First-principles data

compound  system  method  remark  result
supported Rh cluster of 2 atoms on α-SiO$_{2}$(101) (cristobalite) with 4.9 single SiOH/nm²  lowest-lying isomer found, unreacted with the support  r2SCAN+rVV10  this method missed its lab check; may include a change of the surface itself; rests on an intact structure that is metastable against reacting with the surface  energy per atom to break the cluster up completely into isolated adatoms on the surface 0.66 eV; binding energy of one atom to the rest of the adsorbed cluster, relative to an isolated adatom (positive if bound) 1.32 eV
Re_2 on clean α-Al$_{2}$O$_{3}$(0001)  lowest-lying isomer found, unreacted with the support  DFT-PBEsol  the same calculation in r2SCAN+rVV10 missed its lab check; the flat form isn't level  energy per atom to break the cluster up completely into isolated adatoms on the surface 2.72 eV; binding energy of one atom to the rest of the adsorbed cluster, relative to an isolated adatom (positive if bound) 5.43 eV; energy per atom relative to the bulk metal 4.59 eV; cluster binding energy per atom with respect to atoms in vacuum (> 0 if bound) 4.20 eV
6-atom Ir cluster on TiN(111) capped by 1 ML NH occupying the N sites of the following layer  lowest-lying isomer found, unreacted with the support  r2SCAN+rVV10  this method missed its lab check; a larger cell may hold a lower, longer shape; rests on an intact structure that is metastable against reacting with the surface; an idealized termination  energy per atom to break the cluster up completely into isolated adatoms on the surface 1.63 eV; binding energy of one atom to the rest of the adsorbed cluster, relative to an isolated adatom (positive if bound) 2.71 eV; dissociation energy into adsorbed 4-atom and 2-atom clusters 4.21 eV; dissociation energy into adsorbed 3-atom and 3-atom clusters 4.39 eV
Ru_2 on Cl-terminated Si(100)-(2×1), one Cl per dimer atom  best structure found, including reacted configurations  r2SCAN+rVV10  this method missed its lab check; an atom lies within the surface; may include a change of the surface itself; includes the cost of raising sunken adatoms to the surface; it reacts with the surface, and a lower structure may well be missing  energy per atom to break the cluster up completely into isolated adatoms on the surface 0.43 eV